Simulation summary

We ran PBE on a (110) surface slab of Mn1 O1 (thickness ≈ 9 Å, Fe substituted for the outermost Mn) and found that its density of states within about 0.2 eV of the Fermi level is 0.791 states/eV per atom, its spin polarisation near the Fermi level is -2.26 % and its largest spin moment on one atom is 4.219 μB.
We ran RPBE on Ge1 Pd1 Pt1 Si1 [P21/m, No. 11] and found that its density of states within about 0.2 eV of the Fermi level is 0.254 states/eV per atom.
We ran LDA on a sheet of VTaTe4 [P2/m] (2 layers) and found that its density of states within about 0.2 eV of the Fermi level is 0.708 states/eV per atom, its spin polarisation near the Fermi level is -1.48 % and its largest spin moment on one atom is 0.702 μB.
We ran r2SCAN on Co1 Si1 Ti1 (10-10) [P-62m, No. 189] (5.2 Å thin film) and found that its density of states within about 0.2 eV of the Fermi level is 1.059 states/eV per atom.
When B2 CoAl is calculated with revPBE, the density of states within about 0.2 eV of the Fermi level is 0.402 states/eV per atom and the mean Fermi velocity is 2.893 10⁵ m/s.
When Hf1 S4 V1 [P2/m, No. 10] is calculated with LDA, the density of states within about 0.2 eV of the Fermi level is 0.556 states/eV per atom, the spin polarisation near the Fermi level is 59.72 % and the largest spin moment on one atom is 0.840 μB.
We ran r²SCAN+rVV10 on Co1 Pd1 (10-10) [R-3m, No. 166] (3.9 Å thin film) and found that its density of states within about 0.2 eV of the Fermi level is 0.700 states/eV per atom, its spin polarisation near the Fermi level is -58.72 % and its largest spin moment on one atom is 2.230 μB.
We ran PW91 on CdZn [P-6m2] and found that its density of states within about 0.2 eV of the Fermi level is 0.316 states/eV per atom and its mean Fermi velocity is 11.97 10⁵ m/s.
When C2 Nb1 Si1 (10-10) [P63mc, No. 186] (5.5 Å thin film) is calculated with PBE, the density of states within about 0.2 eV of the Fermi level is 0.467 states/eV per atom.
When a (111) surface slab of Ti (thickness ≈ 14 Å, Ta substituted for the outermost Ti) is calculated with LDA, the density of states within about 0.2 eV of the Fermi level is 1.679 states/eV per atom.
When Cu1 Ir1 Ni2 [Pmmm, No. 47] is calculated with WC, the density of states within about 0.2 eV of the Fermi level is 1.463 states/eV per atom, the mean Fermi velocity is 1.989 10⁵ m/s, the spin polarisation near the Fermi level is -5.18 % and the largest spin moment on one atom is 0.174 μB.
When 3C-Ag (001) (12.0 Å thin film) is calculated with LDA, the density of states within about 0.2 eV of the Fermi level is 0.253 states/eV per atom.